Calculations on an O atom (bonded to 2 In and 2 Zn at 1.91 to 2.49 Å) in low-density amorphous InGaZnO4 (5.53 g/cm³) (quenched sample no. 7, free of defects) with r²SCAN with semicore states (remark: such values missed their lab check; a learned potential made the glass) yield a quadrupole coupling C_Q of ¹⁷O of 2.98 MHz.